crystal; space group; system; method; remark; result
niobium trialuminide; No. 139; Ru in solid solution, chemical potentials bounded by the elemental phases or spontaneous vacancy formation, competing compounds not considered; PBEsol on r²SCAN geometries; "the same calculation in r2SCAN missed its lab check; this route is in doubt"; "equilibrium activation energy of diffusion by Al vacancies, from its most stable site (Nb-rich) 2.89 eV; equilibrium activation energy of diffusion by Al vacancies, from its most stable site (Al-rich) 5.72 eV"
platinum dialuminide; No. 225; Sc in solid solution, chemical potentials bounded by the elemental phases or spontaneous vacancy formation, competing compounds not considered; RPBE on r²SCAN geometries; the same calculation in r2SCAN missed its lab check; "equilibrium activation energy of diffusion by Al vacancies, from its most stable site (Pt-rich) 1.52 eV; equilibrium activation energy of diffusion by Al vacancies, from its most stable site (Al-rich) 2.84 eV"
rhodium aluminide; No. 221; Cr in solid solution, chemical potentials bounded by the elemental phases or spontaneous vacancy formation, competing compounds not considered; DFT (r2SCAN); this method missed its lab check; "equilibrium activation energy of diffusion by Al vacancies, from its most stable site (Rh-rich) 3.01 eV; equilibrium activation energy of diffusion by Al vacancies, from its most stable site (Al-rich) 6.12 eV"
CuAl2; I4/mcm; dissolved Bi, rich limits set by the pure elements or spontaneous vacancies, ignoring other compounds; optB86b-vdW on r²SCAN geometries; "the same calculation in r2SCAN missed its lab check; this route is in doubt"; "equilibrium activation energy of diffusion by Al vacancies, from its most stable site (Cu-rich) 1.54 eV; equilibrium activation energy of diffusion by Al vacancies, from its most stable site (Al-rich) 1.78 eV"